Calculations on the gas-phase reaction WMe6 + NH3 → WMe5(NH2) + CH4 with ωB97M(2)//PBE0-D3(BJ) (remark: not checked against measurements; the barrier from the reactants' complex may be much higher) yield a HTS − ΣH(separated reactants) at 298 K, one step of 57.1 kJ mol⁻¹.
With ωB97M-V//PBE0-D3(BJ), we obtain for the gas-phase reaction Ca(OEt)2 → CaH(OEt) + MeCHO (remark: not checked against measurements; the saddle lies below the separated products) a ΔH^‡(298 K), single step of 140.5 kJ mol⁻¹, a ΔG^‡ for one step at 298 K, 1 bar of 139 kJ mol⁻¹, a ΔG^‡ for one step at 500 K, 1 bar of 138 kJ mol⁻¹ and a ΔG^‡ for one step at 700 K, 1 bar of 138 kJ mol⁻¹.
With ωB97M(2)//PBE0-D3(BJ), we obtain for the gas-phase reaction ZrCp2Me2 + NH3 → ZrCp2Me(NH2) + CH4 (remark: not checked against measurements; the barrier from the reactants' complex may be much higher) a HTS − ΣH(separated reactants) at 298 K, one step of 70.0 kJ mol⁻¹.
Calculations on the gas-phase reaction TiCl4 + HF → TiFCl3 + HCl with CCSD(T)//PBE0-D3(BJ) (remark: not checked against measurements; the barrier from the reactants' complex may be much higher) yield a HTS − ΣH(separated reactants) at 298 K, one step of 39.3 kJ mol⁻¹.